DFT results

N dangling-bond defect (Ga2Al back-bonded) in the near-interface region of the Al2O3/Al0.25Ga0.75N(0001) stack, 1.1 Å into the Al0.25Ga0.75N from interface 2, the N face, (000-1), of Al0.25Ga0.75N against Al2O3, total charge 0, reaction: N• + H2 → N-H + H by RPBE (remark: one path at one site in one model; a doubtful saddle; no saddle lies above both ends; not checked against measurements) → ETS − E(DB⁰) − E(H2, gas) 1.27 eV
amorphous multicomponent oxide with In, Ga and Zn cations in a mole ratio of 1:2:1, O atom (bonded to 1 Ga and 3 Zn; 3.49 Å from the defect) at interstitial H (charge -1; as a hydroxyl; nearest metals Ga at 2.5 Å, Ga at 2.6 Å, Ga at 2.6 Å, Ga at 2.6 Å and In at 2.6 Å) by HSE06 on r²SCAN geometries (remark: such values missed their lab check; a learned potential made the glass; metals trap two of the electrons, and in HSE06 such forms are almost never as stable as charge +1) → ¹⁷O quadrupole coupling constant (C_Q) 2.17 MHz
reaction Al(CH3CH(CH2)CH3)2(CH3CH(CH3)O)* → Al(CH3CH(CH2)CH3)2* + CH3CH(CH3)O* on Al-terminated γ-TiAl(110) by r²SCAN+rVV10//rev-vdW-DF2 (remark: this method puts whole depositions too far uphill; the slab's lower magnetic state isn't used) → ΔE_rxn (species adsorbed separately) 0.23 eV
amorphous InGaZnO4 of low density (5.53 g/cm³), In atom (neighbours O at 2.13, 2.13, 2.17, 2.19, 2.24 and 2.25 Å; nearest metal Ga at 3.10 Å; 5.23 Å from the defect) at an O vacancy (charge +1; the missing O was bonded to 1 In, 1 Ga and 1 Zn; nearest metals In at 2.3 Å, Zn at 2.3 Å, Ga at 2.6 Å, Zn at 3.2 Å and Zn at 3.4 Å) by HSE06 on r²SCAN geometries (remark: not checked against measurements; a learned potential made the glass; it may ionize in a larger cell; this method's Ga and In couplings were 30 to 70% too small in two measured radicals; the isotropic part lacks core polarization) → A_iso(¹¹⁵In) 96.1 MHz, ¹¹⁵In hyperfine coupling tensor principal component (smallest in magnitude) 95.4 MHz, principal hyperfine parameter Aii of ¹¹⁵In (second largest in magnitude) 95.8 MHz, ¹¹⁵In HFCC (largest-magnitude principal component) 97.2 MHz
hydroxylated α-cristobalite SiO2(101) with 4.9 OH/nm² as single silanols, ordered monolayer of the aminosilane C6H17NSi (O-H* + R-SiMe2(NMe2) → O-SiMe2R* + HNMe2, R = ethyl), molecular coverage 2.45 nm⁻², 2 per periodic cell by r²SCAN+rVV10 on rev-vdW-DF2 geometries (remark: this kind of calculation missed its lab check; such changes were mostly too negative) → work function change upon coating (vacuum level shift, no band bending) -0.81 eV
bare Mo(110), C atom (in C12H11Mo; bonded to H and 2 C, and to 2 Mo of the surface) of reacted Mo(C6H6)2 (split into C12H11Mo (on Mo) and H (on Mo)), coverage 0.89 per nm² by PBEsol ΔSCF on r²SCAN+rVV10 geometries (remark: its lab check passed, but had no case like this; other products may be lower) → C 1s XPS peak position on a Fermi-referenced binding-energy scale calibrated with one measured line 284.57 eV
amorphous Al2O3 with 7.2 OH per nm², reaction [C2H3O2]* + MoCl5 → Cl* + [C2H3O2]MoCl4* at a full inhibitor layer of acetic acid (bound by AcOH + OH* → C2H3O2* + H2O; 5.4 per nm²), 1.11 nm² cell, gas at 10 Pa by transition-state theory on r²SCAN+rVV10 (remark: not checked against measurements; an unconfirmed saddle; one patch of a glass that a learned potential made; other bonds change too; the reference layer relaxed to a lower form; the slab has a lower form; with estimated vibrations) → Arrhenius activation energy for reaction from the adsorbed state (400 °C) 2.31 eV, log10 of the pre-exponential factor for the reaction from the adsorbed state in s⁻¹ at 400 °C 13.2, log10 of the forward rate constant from the adsorbed state (s⁻¹) at 400 °C -4.1, log10 of the rate constant of the reverse reaction in s⁻¹ at 400 °C 3.9, log10 of the site-normalized forward reaction rate in s⁻¹ at 400 °C, treating the reaction as irreversible -10.5
Hf0.5Zr0.5O2 with the tetragonal P42/nmc structure, -1% biaxial strain relative to the polar phase's (001) plane, lowest-energy orientation for this phase, one Hf16Zr16O64 SQS cell by r²SCAN+rVV10 → cell volume normalised by the number of cation sites 32.96 Å3, average in-plane stress (positive = tensile, negative = compressive) -3.6 GPa
one Cu atom on free-standing monolayer 1H-MoSe2 with O in place of one Se of the upper face, at the transition state for passing through by r²SCAN+rVV10 (remark: the path crosses beside the opening) → structural deformation energy of the sheet 2.58 eV
chlorine–gallium neutral-atom pair in isolation, lowest-energy electronic solution found, vs. two non-interacting atoms by scalar-relativistic LDA (remark: not checked against measurements) → interatomic potential energy U(r) at r = 0.2 Å 9887.8 eV, interatomic potential energy U(r) at r = 0.25 Å 6121.0 eV, interatomic potential energy U(r) at r = 0.3 Å 3941.6 eV, interatomic potential energy U(r) at r = 0.35 Å 2657.9 eV, interatomic potential energy U(r) at r = 0.4 Å 1874.0 eV, interatomic potential energy U(r) at r = 0.45 Å 1370.9 eV
GaCl3 on clean Rh(111), associative (non-dissociative) adsorption at 1.01 nm⁻² by vdW-DF2 (remark: the same calculation in r2SCAN+rVV10 missed its lab check; counts from the monomer, though the vapour can be largely dimers; at best metastable, as a reacted form is lower in r2SCAN+rVV10) → Ead (negative values indicate attraction to the surface) -1.86 eV
amorphous Si46N32C26H28 (SiCN:H, [H] = 21 at.%), one Xe atom, guest stationary in the most stable position of one cell, its centre 1.7 Å from the nearest atom of the empty glass, nearest guest–host pair Xe–H at 2.56 Å by r²SCAN+rVV10 (remark: the glass is a bond-switching model; bonds of the glass change; counted from a lower form of the glass) → net charge on the Xe atom by Bader partitioning 0.04 e, maximum atomic displacement of the glass 3.26 angstrom, glass deformation energy E_def 0.04 eV
the gas-phase reaction InMe2(Me-amd) → InMe2 + Me-amd, Me-amd: N,N'-dimethylacetamidinato by a collision-limit estimate on CCSD(T)//PBE0-D3(BJ) (remark: not checked against measurements; the program warned about an electronic state) → log10 of an upper bound on the high-pressure rate constant in s⁻¹ at 200 °C -21.8, log10 of an upper bound on the high-pressure rate constant in s⁻¹ at 300 °C -14.5, log10 of an upper bound on the high-pressure rate constant in s⁻¹ at 400 °C -9.4
one Kr atom on free-standing monolayer h-BN with a four-atom hole (one N and its three neighbours) whose 6 rim atoms are replaced by O by rev-vdW-DF2 on r²SCAN+rVV10 geometries (remark: r2SCAN+rVV10 missed its lab check on the few such cases measured; partly strain, at r2SCAN+rVV10's lattice constant) → saddle-point energy for passage through the sheet, referenced to the gas phase 2.02 eV, energy barrier Eb for crossing the membrane from the physisorption well 2.15 eV
an isolated pair of neutral Cr and Cs atoms, lowest electronic state found, head-on collision, by centre-of-mass energy by scalar-relativistic Hartree-Fock (remark: not checked against measurements) → distance of closest approach r0 at E = 1000 eV 0.620 angstrom, distance of closest approach r0 at E = 3000 eV 0.442 angstrom
the reaction CHC(C)C(CH3)CO* → CCC(CH3)CO* + CH* on Ru(10-15) by harmonic transition-state theory on rev-vdW-DF2 (remark: this method missed its lab check on barriers) → log10 kf(200 °C) in s⁻¹ 0.1, log10 kf(300 °C) in s⁻¹ 2.3, log10 kf(400 °C) in s⁻¹ 3.8, log10 of the reverse reaction rate per site in s⁻¹ at unit coverages and 300 °C -1.4
zinc-blende GaAs (F-43m), O on As's site, charge 0, spin 1/2, about C3v symmetry, nucleus: As with 4 Ga at 2.45 to 2.46 Å, 6.21 Å from the atom with the most spin, mean of 3 alike by DD-PBE0 on HSE06 geometries (remark: this charge is never the stable one; the isotropic part lacks core polarization) → isotropic hyperfine coupling to arsenic-75 53.1 MHz, axial component T of the As-75 hyperfine tensor (A∥ = a_iso + 2T) 5.37 MHz
gas-phase reaction GaMe2(acac) → GaMe(acac) + Me, acac: acetylacetonato by ωB97M-V//PBE0-D3(BJ) (remark: not checked against measurements) → bond-breaking enthalpy at 298 K 331.8 kJ/mol, reaction Gibbs free energy at 298 K and 1 bar 283 kJ/mol, reaction Gibbs free energy at 500 K and 1 bar 249 kJ/mol, reaction Gibbs free energy at 700 K and 1 bar 215 kJ/mol
clean (100) surface of silicon with buckled dimers in a p(2×2) arrangement, one impact of a neutral 25 eV Ar atom, incident along the normal, on a line that passes 1.31 Å from Si 0.7 Å below the top and 0.90 Å from Si 1.4 Å below the top, slab at 0 K, depths below the host's highest atom, negative above it by r²SCAN molecular dynamics (remark: one trajectory, not a mean) → lattice kinetic energy of the slab at time 1.2 fs 0.00 eV, lattice kinetic energy of the slab at time 7.1 fs 0.00 eV, lattice kinetic energy of the slab at time 13 fs 0.00 eV, lattice kinetic energy of the slab at time 19.1 fs 0.07 eV, lattice kinetic energy of the slab at time 25.9 fs 1.41 eV, lattice kinetic energy of the slab at time 27.5 fs 2.42 eV
Ta (Im-3m), in biaxial tension in (100), equal strains in the plane, free along its normal by r²SCAN → strain energy at 15% biaxial strain 398.6 meV atom⁻¹, strain energy at 15.2% biaxial strain 412.4 meV atom⁻¹, strain energy at 15.5% biaxial strain 426.2 meV atom⁻¹, strain energy at 15.8% biaxial strain 439.9 meV atom⁻¹, strain energy at 16% biaxial strain 452.9 meV atom⁻¹
P at the Σ3 (112) symmetric tilt boundary with a [1-10] tilt axis in fcc iridium, solute in interstitial positions, 1.38 per nm² of boundary area by r²SCAN → nearest-neighbor P-Ir distance (shortest) 2.20 angstrom, Bader charge qB of the P impurity 0.42 e, GB expansion along the plane normal, referenced to the clean GB 0.13 angstrom
beta-Si3N4 (#176), interstitial iridium atom, M_tot = 0 μ_B at q = +3, M_tot = 1 μ_B at q = +2 by DD-r²SCAN (remark: the carrier changes its orbital on the way; such barriers missed their lab check, and real ones can be far lower) → classical thermal barrier for hole capture from the 1D configuration-coordinate model, starting charge state +2 0.02 eV, Eb (Marcus), hole capture, q = +2 0.02 eV
Zr adatom on free-standing 1H-MoS2 monolayer with a MoS_3 vacancy cut from the upper face, one Mo removed with three of its S neighbours by HSE06+rVV10 on r²SCAN+rVV10 geometries (remark: the same calculation in r2SCAN+rVV10 missed its lab check) → −ΔE_ads at the most stable site, relative to the free atom 8.73 eV, energy at the most stable site relative to an adatom on the pristine sheet -5.60 eV
monoclinic ZrO2 (#14), interstitial hydrogen atom, charge +1, C1 symmetry, atom: the defect's H, with 1 O and 1 Zr as neighbours by r²SCAN → on-site force constant along the stiffest axis (all other atoms fixed) 43.2 eV/Å², middle eigenvalue of the on-site force-constant matrix with all other atoms held fixed 2.97 eV/Å², on-site force constant along the softest direction (all other atoms fixed) 1.96 eV/Å², H − D isotopic difference in harmonic zero-point vibrational energy (ZPVE) 89 meV